Calculated properties

GGA-PBE predicts that PbCrS2Cl (Pnma, no. 62) has a maximum local moment m_max of 2.71 μ_B, a net magnetization of 0.31 T and a min(E_non-FM) − E_FM of 0.0 meV per magnetic atom.
PBE+U gives Li2FeO3 (Cc, no. 9) a maximum local moment m_max of 3.21 μ_B, a net magnetization of 0.00 T and a min(E_non-FM) − E_FM of -23 meV per magnetic atom.